Simulation summary

With evGW0@PBEsol, we obtain for AlSiP (P3m1) (-4.5% uniaxial strain along [0001]) a theoretical minimum direct band gap of 2.044 eV.

Calculations on BaPtZnIn (R3m) with PBEsol yield an orientation-averaged ρλ product of 20.95 10⁻¹⁶ Ω m², a (ρλ)_ab of 17.20 10⁻¹⁶ Ω m², an out-of-plane (c-axis) ρλ product of 37.13 10⁻¹⁶ Ω m², a Poisson's ratio ν_H in the Hill approximation of 0.353, a polycrystalline P-wave velocity of 3.116 km s⁻¹ and a transverse wave speed c_T in a polycrystalline solid of 1.484 km s⁻¹.

Calculations on tetragonal ordered InP₀.₂As₀.₈ (I-4m2, No. 119) (biaxially strained by +1.2% in the (001) plane) with PBEsol yield a theoretical bandgap energy of 0.0 eV.

With LDA, we obtain for cubic TiOs₂Ge (Fm-3m, No. 225) (remark: without LO-TO splitting) a top zone-centre optical mode of 255 cm-1.

With PBEsol, we obtain for rhombohedral KGeP (R3m, No. 160) an elastic stiffness constant C13 of 15.58 GPa, an elastic stiffness constant C33 of 72.35 GPa, an elastic stiffness constant C44 of 21.86 GPa, a Poisson's ratio ν_H in the Hill approximation of 0.221, a polycrystalline P-wave velocity of 4.860 km s⁻¹ and a transverse wave speed c_T in a polycrystalline solid of 2.909 km s⁻¹.

With r2SCANh, we obtain for orthorhombic ordered In₀.₂Al₀.₈Sb (Imm2, No. 44) (biaxially strained by +3% in the (001) plane) a theoretical minimum direct band gap of 1.542 eV.

With PBEsol, we obtain for SrSi2 (P63/mmc) a ρ_ab (phonon-limited, 300 K) of 23.61 micro-ohm cm, a phonon-limited electrical resistivity ρ_c at 300 K of 50.98 micro-ohm cm, an electron-phonon coupling constant λ of 0.579 and a mean free path of electrons at 300 K of 5.863 nm.

With HSE06, we obtain for monoclinic SrGa₄S₇ (C2/c, No. 15) (remark: doubtful: it includes the strain energy of another functional's geometry) a formation energy per atom of -1.1 eV per atom.